Calculated properties

When AuTe2F (Cm) is calculated with r2SCAN+rVV10, the interlayer spacing in the crystal is 5.34 Å and the shortest interatomic distance between layers is 2.90 Å. When Sr vacancy in Sr2V2O7 (C2/m) is calculated with r2SCAN with HSE06 band edges, the number of unpaired spins in charge state 0 is 0.00, the number of unpaired spins in charge state -1 is 1 and the number of unpaired spins in charge state -2 is 0.00. We ran r2SCAN+rVV10 with HSE06 band edges on Sb at the Te position in Rb$_{2}$Te$_{3}$ (Pnma) (4c site at fractional coordinates (0.38, 0.25, 0.17), growth optimized for forming this defect) and found that its ΔE$_{f}$(q = +1) with the Fermi energy at the VBM is 0.46 eV, its ΔE$_{f}$(q = 0) with the Fermi energy at the VBM is 0.61 eV and its ΔE$_{f}$(q = -1) with the Fermi energy at the VBM is 1.57 eV. We ran HSE06 hybrid DFT on the Al$_{2}$Sr$_{5}$As$_{6}$ (110) surface (Pbam) (a half-occupied layer of Sr termination above As, from the bulk band edges) and found that its electron affinity χ is 2.0 eV.